## amorphous In-Ga-Zn oxide (In:Ga:Zn = 1:2:1), O atom (bonded to 1 In and 2 Ga; 2.97 Å from the defect) at an O vacancy (charge 0; the missing O was bonded to 1 In, 1 Ga and 1 Zn; nearest metals Ga at 1.7 Å, Zn at 1.7 Å, In at 2.9 Å, Ga at 3.1 Å and Ga at 3.2 Å)
LAK on r2SCAN geometries results
remark: such values missed their lab check; a learned potential made the glass; includes a lasting rearrangement of the glass
quadrupole coupling C_Q of ¹⁷O: 5.51 MHz

## unterminated 4H-SiC(11-20) surface, Si atom (in ClH2Si; bonded to 2 H and Cl, and to C of the surface) of reacted SiH2Cl2 (split into ClH2Si (on C and Si) and Cl (on Si)), surface coverage 0.93 nm⁻²
r2SCAN ΔSCF on r2SCAN+rVV10 geometries results
remark: its lab check passed, but had no case like this; other products may be lower
core-level Si 2p3/2 binding energy (from the vacuum level of the adsorbate-free surface, calibrated to one measured line): 107.22 eV
core-level Si 2p3/2 binding-energy shift (relative to the substrate's own line): 1.68 eV
initial-state part of the Si 2p3/2 shift (relative to the substrate's own line): 1.38 eV
final-state (screening) part of the Si 2p3/2 shift (relative to the substrate's own line): 0.30 eV